Computed values

BEEF-vdW on rev-vdW-DF2 geometries gives an ordered monolayer of the amine C18H39N (R-NH2 → RNH2*, R = octadecyl) on bare tetragonal SrTiO3(001), SrO-ended (4.95 molecules per nm², 3 per cell) (remark: this kind of calculation missed its lab check; such changes were mostly too negative) a change in work function on coating (the step in the vacuum level, with no band bending) of -0.54 eV.

DFT (PBEsol) gives a two-dimensional GeS monolayer with the SnS-type lattice (at -4% biaxial strain, in a form that is relaxed from a start with the two planes slid opposite ways, and the metals close together between the chalcogens, on the polar form's lattice) (remark: not checked against measurements) an energy relative to the polar form of 68.20 meV per 4-atom cell.

rev-vdW-DF2 predicts that Rh(hfac)(CO)2 adsorbed on Rh(111) precovered with 4.5 C2H5 per nm² (1.57 nm² cell, hfac: hexafluoroacetylacetonate) has a shortest bond from adsorbate Rh to surface Rh of 2.70 Å, a shortest bond from adsorbate C to surface Rh of 1.92 Å, a longest Rh-C bond length within the adsorbate of 2.03 Å, a longest C-O bond length within the adsorbate of 1.27 Å, a Rh-O bond length within the adsorbate of 2.12 Å and a longest C-C bond length within the adsorbate of 1.55 Å.

r2SCAN-D4/SMD//B3LYP-D4 with 12 explicit outer waters predicts that the binding of C2O4²⁻ to [Co(C2O4)(H2O)4]⁺ in water to give [Co(C2O4)2(H2O)2]⁻ and 2 H2O (ligand, in any protonation state: oxalate) (remark: the same calculation in ωB97M-V/SMD missed its lab check; the method's mean absolute error on like measurements is 2.9 log units) has a log10 of the binding constant at 25 °C of 13.2.

rev-vdW-DF2 gives CH3C(CH)NH2 adsorbed on Al/Cu-terminated θ-CuAl2(101) a net Bader charge on the adsorbate of -0.79 e, a work function change on adsorption (one adsorbate per 1.41 nm²) of -0.72 eV and a highest harmonic wavenumber of the adsorbate of 3383 cm-1.

rev-vdW-DF2 gives the band of the antisymmetric C-H stretch of CH3 bonded to N (mixed with the symmetric C-H stretch of CH3 bonded to N; the 3rd highest in wavenumber of 3 such; one mode per cell) at the reacting site after the step Hf(NMe2)4 → Hf(NMe2)3* + NMe2* on uncovered GaN(10-10) (1.0 nm² cell) (remark: the product may have lower forms) a mean length of the stretching bonds of 1.112 Å.

RPBE//rev-vdW-DF2 predicts that Ru(EtCp)(dmpd) adsorbed on Ru(10-15) precovered with 5.9 O per nm² (1.69 nm² cell, dmpd: 2,4-dimethylpentadienyl) (remark: the same calculation in rev-vdW-DF2 missed its lab check on clean surfaces; the layer rearranges into a higher form than its reference, and a lower one may exist; the search may have missed a lower arrangement of the layer) has an adsorption energy (negative if bound) of -0.36 eV and a change in adsorption energy from the clean surface (positive if weaker) of 1.18 eV.

r2SCAN on HSE06 geometries gives Ba on Hf's site next to Ta on Hf's site in monoclinic HfO2 in P21/c (charge -2, spin 1/2, about C1 symmetry, nucleus: Hf with 7 O at 2.04 to 2.24 Å, 4.02 Å from the atom with the most spin) a net spin on the atom (in its Voronoi cell) of 0.006 electrons.

r2SCAN meta-GGA gives a Ga atom (bonded to 4 O; 3.53 Å from the defect) at an O vacancy (charge +2; the missing O was bonded to 2 Ga and 1 Zn; nearest metals Ga at 1.8 Å, Zn at 2.4 Å, Ga at 2.5 Å, Ga at 3.2 Å and Ga at 3.5 Å) in amorphous Ga-Zn oxide (Ga:Zn = 5:1) (remark: not checked against measurements; a learned potential made the glass; without the cell's charged background, about 0.2 eV higher per unit of positive charge; with the core hole its sign may differ) an initial-state Ga 1s binding-energy shift (relative to its element's mean in the defect-free film) of 0.48 eV and an initial-state Ga 1s binding-energy shift (relative to the same atom without the defect) of -0.03 eV.

LAK on r2SCAN geometries gives an O atom (bonded to 2 In and 2 Zn; 2.90 Å from the defect) at an O vacancy holding two H (charge 0; as two H on metals; the missing O was bonded to 1 In and 2 Zn; nearest metals Zn at 1.9 Å, In at 2.1 Å, Zn at 2.1 Å, Zn at 2.8 Å and Zn at 3.0 Å) in amorphous InGaZnO_x (In/Ga/Zn molar ratio 5/1/6) (remark: such values missed their lab check; a learned potential made the glass; includes a lasting rearrangement of the glass) a quadrupole coupling C_Q of ¹⁷O of 1.43 MHz.

RPBE//r2SCAN+rVV10 gives the reaction Al* + 3 F* + 3 H2O(g) → Al vacancy + Al(OH)3(g) + 3 HF(g) at a top Al atom (originally bonded to 3 F and 3 O) on fluorinated α-Al2O3(0001), with 10.2 F per nm² (in a rebuilt form of the surface, 1.37 nm² cell) (remark: r2SCAN+rVV10 missed its lab check on which materials etch; the surface has many rebuilt forms, and lower ones may exist) an overall reaction energy per atom removed of 4.25 eV.

r2SCAN+rVV10 predicts that the ligand transfer F* + AlF(CH3)2 → CH3* + AlF2(CH3), which hands CH3 to a top Zn atom (originally bonded to 4 F and 1 O) on fluorinated wurtzite ZnO(10-10), with 11.9 F per nm² (1.34 nm² cell) (remark: this method missed its lab check on barriers; a higher saddle may lie on the way; a more strongly bound state lies off this path; the surface is metastable, as it has a lower form) has an overall barrier (largest rise from any state to a later one, desorption included) of 1.91 eV.

HSE06 on r2SCAN geometries gives rutile-phase GeO2 (space group P42/mnm) with 4.17% of the Ge atoms replaced by Mo (1.5×10²¹ cm⁻³) (periodic array of neutral dopants, at the undoped r2SCAN lattice, no spin-orbit coupling) (remark: not checked against measurements) a theoretical mean energy of the lowest majority-spin Mo d level in the gap (above the valence band edge) of 0.97 eV, a theoretical bottom of the lowest majority-spin Mo d level in the gap (above the valence band edge) of 0.97 eV, a theoretical top of the lowest majority-spin Mo d level in the gap (above the valence band edge) of 0.97 eV, a filling of the lowest majority-spin Mo d level in the gap of 100 % and a share on Mo of the lowest majority-spin Mo d level in the gap of 78 %.

r2SCAN+rVV10 on rescaled r2SCAN geometries gives F trapped at a vacancy of Ti in Ti2AlC in P6_3/mmc (F next to 3 Ti, one Al atom moved from its own site to a site of Ti) (remark: not checked against measurements; the lone vacancy reconstructs, with one Al atom moved from its own site to a site of Ti) a binding energy of interstitial F to the vacancy (positive if they attract, without zero-point energy) of 1.91 eV and a binding energy of interstitial F to the vacancy (positive if they attract, with zero-point energy from r2SCAN) of 1.90 eV.

HSE06+D3(BJ) gives a V_S–2F complex near the a-Al2O3/monolayer MoS2 interface (1.5 Å into the monolayer MoS2 from interface 1) (remark: one site in one model; includes a wider rearrangement of the stack; an unsure charge correction; its depth differs with its charge; not checked against measurements) a binding energy (positive if bound) relative to 2 separate atoms of interstitial F 1.8 Å into the amorphous Al2O3 (Fermi level at the CBM of monolayer MoS2) of -0.79 eV.

r2SCAN meta-GGA predicts that cleavage through a sheet of Al on Ir sites in the (111) plane of Ir in Fm-3m (3.91 Al per nm² or 1 per 4 primitive cells of the plane, neutral cell, cut between atomic planes 2.22 Å apart) has a rigid separation energy (at a rigid opening of 0.25 Å) of 0.537 J/m², a rigid separation energy (at a rigid opening of 0.45 Å) of 1.330 J/m², a rigid separation energy (at a rigid opening of 0.65 Å) of 2.138 J/m², a rigid separation energy (at a rigid opening of 0.9 Å) of 3.001 J/m², a rigid separation energy (at a rigid opening of 1.4 Å) of 4.120 J/m² and a rigid separation energy (at a rigid opening of 2.2 Å) of 4.834 J/m².

LDA on r2SCAN+rVV10 geometries gives a freestanding (0001)-oriented α-Al2O3 (corundum structure, R-3c) film 7 cation layers thick (indexed on a 4.8 × 4.8 × 13.0 Å cell, 2×2 cell, bare, doped with 2 Ca for Al and 1 O vacancy per 78 Å² cell, dopants in the second cation layer) (remark: not checked against measurements) a solution energy (taking up rock-salt CaO and giving off corundum) of 1.564 eV per Ca and a change on doping in the vacuum-level step (face near the dopants minus far face) of -0.26 eV.

r2SCAN on HSE06 geometries predicts that the complex formed by a substitutional Mg impurity at the Ga site and a substitutional Fe impurity at the Ga site in beta-Ga2O3 (charge -1, spin 5/2, on the Ga site with 6 O at a mean 2.00 Å and the Ga site with 6 O at a mean 2.00 Å, about C1 symmetry, nucleus: Ga with 4 O at 1.81 to 1.87 Å, 3.26 Å from the atom with the most spin) has a quadrupole coupling eQVzz/h of ⁶⁹Ga of -16.8 MHz and a net spin on the atom (in its Voronoi cell) of 0.011 electrons.

HSE06 hybrid DFT gives the complex formed by a P monovacancy and a substitutional Mg impurity at the In site in zinc-blende InP (charge +1, spin 1/2, about C3v symmetry, nucleus: P with 4 In at 2.52 to 2.59 Å, 2.52 Å from the atom with the most spin, mean of 3 alike) (remark: this charge is never the stable one) a net spin on the atom (in its Voronoi cell) of 0.028 electrons, a net s spin on the atom (in its PAW sphere) of 0.001 electrons, a net p spin on the atom (in its PAW sphere) of 0.013 electrons and a net d spin on the atom (in its PAW sphere) of 0.001 electrons.

TASK gives an O vacancy with 2 N in place of 2 O beside it near the interface of amorphous SiO2 on amorphous InGaZnO4 (6.4 Å into the amorphous InGaZnO4 from interface 1) (remark: one site in one model; a metastable level in HSE06; the glass itself may hold the carrier; a nearby site is lower; a lower state of another sort isn't counted; the defect moves or rebonds away from this site; includes a wider rearrangement of the stack; the same calculation in HSE06 missed its lab check) a transition level above valence band of amorphous InGaZnO4 (+2/+1) of 0.10 eV and a transition level above valence band of amorphous InGaZnO4 (+1/0) of 0.80 eV.

HSE06-D3(BJ)//r2SCAN+rVV10 with a ωB97M-V cluster correction gives the reaction O-H* + MgCp2 → O-Mg(C5H5)* + CpH (first ligand exchange) on amorphous SiO2 surface with 4.1 OH groups per square nanometer (1.45 nm² cell) (remark: r2SCAN+rVV10 missed its lab check on barriers; a higher saddle may lie on the way; one patch of a glass that a learned potential made; the reference surface relaxed to a lower form) an activation barrier (from the adsorbed state) of 0.26 eV, a transition-state energy (relative to the separated reactants) of -0.85 eV, a reverse barrier (from the adsorbed products) of 0.81 eV and an overall barrier (largest rise from any state to a later one, desorption included) of 0.70 eV.

ωB97M-V/C-PCM//B3LYP-D4 gives the aqueous cleavage of the Si-O bond of Si(NH2)3-OSiH3 (a cluster model of silicon oxynitride) by HF with HCl (3 further explicit waters, etchant at 1 mol/L, its parts already together, associative path) (remark: this method missed its lab check; the change with temperature is unreliable; probably overstates the barrier, as another protonated group would leave first) a log10 of the Eyring rate per bond in s⁻¹ (80 °C, 1 mol/L of preassociated etchant) of -1.4.

HSE06 at r2SCAN's lattice gives the complex formed by a substitutional La impurity at the Zr site and a substitutional C impurity at the O site in baddeleyite (ZrO2) (charge 0, at a 4-fold site of O, C1 symmetry, local vibrational mode: the 2nd highest of 2, an asymmetric Zr-C-Zr stretch) (remark: its lab check passed, but had no case like this; may lie within the host's longitudinal optical band) a harmonic wavenumber of 818 cm-1.

PBEsol on r2SCAN+rVV10 geometries predicts that perovskite CaTiO3 with 2 Na for Ca and 2 Ta for Ti in 8 formula units (one quasi-random cell, stress-free, space group P1, pseudocubic axes a ≤ b ≤ c) (remark: not checked against measurements) has a mean Born effective charge of Ti along a of 6.87 e, a mean Born effective charge of Ti along b of 6.81 e, a mean Born effective charge of Ti along c of 6.45 e, a mean Born effective charge of Ta along a of 7.83 e, a mean Born effective charge of Ta along b of 7.78 e and a mean Born effective charge of Ta along c of 7.39 e.

PBEsol on rescaled r2SCAN geometries gives P trapped at a vacancy of Mo in MoSi2 in I4/mmm (P next to 7 Si and 1 Mo, including the vacancy's formation, P taken from P2 gas, removed Mo referred to the pure element) (remark: not checked against measurements; vacancy energies converge slowly with the cell's size in this crystal) a solution energy (without zero-point energy) of 4.14 eV and a solution energy (with zero-point energy from r2SCAN) of 4.17 eV.

LAK ΔSCF on r2SCAN geometries gives the O atom (of those within 4 Å) whose 1s level changes most at an O vacancy holding one H (charge +1) in amorphous Ga-Zn oxide (Ga:Zn = 1:1) (remark: not checked against measurements; a learned potential made the glass; without the cell's charged background, about 0.2 eV higher per unit of positive charge; some sites include a lasting rearrangement of the glass) a core-level O 1s binding-energy shift (relative to its element's mean in the defect-free film, mean over 24 sites) of 0.30 eV, a core-level O 1s binding-energy shift (relative to its element's mean in the defect-free film, lowest of 24 sites) of -0.55 eV, a core-level O 1s binding-energy shift (relative to its element's mean in the defect-free film, highest of 24 sites) of 0.90 eV, a core-level O 1s binding-energy shift (relative to its element's mean in the defect-free film, mean over the 9 sites where it's bonded to 2 Ga and 1 Zn) of 0.29 eV, a core-level O 1s binding-energy shift (relative to its element's mean in the defect-free film, mean over the 6 sites where it's bonded to 2 Ga and 2 Zn) of 0.41 eV and a core-level O 1s binding-energy shift (relative to its element's mean in the defect-free film, mean over the 4 sites where it's bonded to 3 Ga) of 0.53 eV.

PBE0-D3(BJ)//ωB97X-D3(BJ) gives an intermediate of the gas-phase protolysis PtH(CH3)(cod) + H2 → PtH2(cod) + CH4 (singlet, whose only reacting bonds are the old Pt-C and the new Pt-H; cod: 1,5-cyclooctadiene) (remark: not checked against measurements) an enthalpy at 298 K relative to the separated reactants of 32.3 kJ/mol.

binary-encounter-Bethe (BEB) theory on G0W0 levels//ωB97X-D3(BJ) gives gaseous V(OH)3 (name: trihydroxovanadium) (remark: not checked against measurements) a total electron-impact ionization cross section at 70 eV of 10.1 Å², a total electron-impact ionization cross section at 100 eV of 10.3 Å², a total electron-impact ionization cross section at 200 eV of 8.88 Å², a total electron-impact ionization cross section at 500 eV of 5.59 Å² and a total electron-impact ionization cross section at 1000 eV of 3.49 Å².

rev-vdW-DF2 gives a WSSe homobilayer with atomic sequence S-W-Se-Se-W-S from the bottom, on the sliding pathway from AbA BcB to AbA CaC (under a vertical pressure of 2 GPa, sites lettered from the bottom, anions in capitals) (remark: not checked against measurements; sensitive to the choice of valence shells) an energy of a shear domain wall (Frenkel-Kontorova model) of 1.248 eV/nm, an energy of a tensile domain wall (Frenkel-Kontorova model) of 1.964 eV/nm and a width of a tensile domain wall (Frenkel-Kontorova model) of 5.07 nm.

r2SCAN meta-GGA predicts that O on Se's site next to Ta on W's site in 2H-WSe2 in P63/mmc (2H polytype, at the measured lattice, charge -1, Cs symmetry, local vibrational mode: the 3rd highest of 4) has a share of the mode's kinetic energy (on the defect's O) of 0.96, a share of the mode's kinetic energy (on a Ta 2.08 Å from the defect's O) of 0.02 and an angle of the motion from the c axis (for the defect's O) of 88 degrees.

r2SCAN meta-GGA gives a Zn atom (bonded to 4 O; 3.49 Å from the defect) at interstitial H (charge -1; as H on metal; nearest metals Zn at 1.7 Å, Zn at 1.7 Å, Zn at 2.6 Å, Zn at 2.7 Å and Zn at 2.9 Å) in a-InZnO (In:Zn = 1:2) (remark: not checked against measurements; a learned potential made the glass; usually not the lowest form at this charge; includes a lasting rearrangement of the glass; without the cell's charged background, about 0.2 eV higher per unit of positive charge; with the core hole its sign may differ) an initial-state Zn 1s binding-energy shift (relative to its element's mean in the defect-free film) of -0.11 eV and an initial-state Zn 1s binding-energy shift (relative to the same atom without the defect) of 0.05 eV.

ωB97M-V/SMD//B3LYP-D4 gives the aqueous cleavage of the Si-C bond of Si(OH)-CH2 at a corner of the cage Si4(CH2)6, whose other corners bear H (a cluster model of SiC) by water (3 further explicit waters, in pure water, dissociative path) (remark: this method missed its lab check; no saddle was found, so a constrained structure stands in for it) a Gibbs energy of the second transition state relative to the separated reactants (Si-O forms, 25 °C) of 109.7 kJ/mol.